{"formula": "Al substituting for W at the (114)[1-10] symmetric tilt grain boundary in C11b WSi2", "case": "substituting for W 1.1 Å from the boundary plane, one solute atom per 0.82 nm²", "xc": "r2SCAN", "remark": "not checked against measurements", "ΔE_seg from a substitutional site in bulk WSi2 (negative = attractive) [eV]": -1.48}